Calculated properties

When GaIn₃AlN₅ (#160) (under uniaxial strain of -1.5% in the [11-20] direction) is calculated with HSE, the unit-cell parameter a is 3.368 Å, the cell parameter along the c axis is 41.69 Å, the D_calc is 6.286 g/cc, the mean NN distance is 2.012 Å, the min. Ga–1NN distance is 1.919 Å and the distance from gallium to the furthest atom in its first coordination sphere is 2.041 Å.